Calculations on SiH₃SiH₂* → SiH₃* + SiH₂* on Mo(321) with RPBE//rev-vdW-DF2 (remark: an adsorbate has partly split; the barrier may be far too high, as the path may not begin at the reactant's lowest pose) yield an activation barrier from the adsorbed reactant of 0.74 eV.
With optB88-vdW//rev-vdW-DF2, we obtain for the bond scission of adsorbed SiH₂OH that gives SiHOH* and H* on ruthenium (0001) (remark: the same calculation in rev-vdW-DF2 missed its lab check; a bond is so stretched that an adsorbate may be little more than its pieces) an activation barrier from the adsorbed reactant of 0.00 eV.